Calculated properties

formula & system & method & remark & result \\
\hline
Pt diffusing along the Ir(111)/TiN(111) CSL interface (Ti termination) & 16:13 surface unit cells, twist angle 13.9°, in-plane strain in TiN of 0.8% and 0.8% & RPBE & the same calculation in r2SCAN missed its lab check; an idealized interface; metastable, as the host can rebuild around the defect & E_segr vs the solute in its ground-state site in bulk Ir (<0 = bound) -0.35 eV \\
amorphous In-Zn mixed oxide with a molar In-to-Zn ratio of 5:1 & In atom (bonded to 5 O; to 6 O without the defect; 3.75 Å from the defect) at interstitial H (charge -1; as a hydroxyl; nearest metals In at 2.7 Å, In at 2.7 Å, In at 2.9 Å, In at 3.3 Å and In at 3.3 Å) & LAK on r²SCAN geometries & such values missed their lab check, which had only other elements; a learned potential made the glass; metals trap two of the electrons, and in HSE06 such forms are almost never as stable as charge +1; includes a lasting rearrangement of the glass; the sign means little, as η is near 1 & quadrupole coupling constant C_Q of ¹¹⁵In -289 MHz \\
c-BN & zinc atom occupying a boron lattice site, charge 0, spin 1/2, about C3v symmetry, nucleus: B with 4 N at 1.56 to 1.57 Å, 2.78 Å from the atom with the most spin, mean of 3 alike & hybrid DFT (HSE06) & in a test radical the isotropic part was over 25% off the all-electron value & ¹¹B Fermi contact term A_iso -3.53 MHz; A_dip(¹¹B) (A∥ = A_iso + 2A_dip) 0.54 MHz \\
substitutionally Th-doped Σ9 (221)[1-10] symmetric tilt boundary in fcc Ir & 76-site bicrystal, 5.4 Å wide at its narrowest, GBs every 13 Å, one Th atom per 0.45 nm² of GB, strained along the GB normal at 0 K with lateral lattice constants fixed, ε = 0 at the pristine bicrystal length, positive = tensile & DFT (r2SCAN) & - & normal component of stress at 0% extension -9.0 GPa; normal component of stress at 3% extension 6.7 GPa; normal component of stress at 6% extension 16.7 GPa \\